DFT results

When MgRu2Sn (space group #123) is calculated with r2SCAN meta-GGA, the free-carrier plasma frequency is 5.99 eV, the square root of the mean-square Fermi velocity is 4.82 ×10⁵ m/s, the electrical resistivity times electron MFP is 7.65 ×10⁻¹⁶ Ω m², the lowest Drude plasma frequency is 5.97 eV, the ħω_p (max) is 6.05 eV and the ρλ along the most favorable axis is 7.51 ×10⁻¹⁶ Ω m².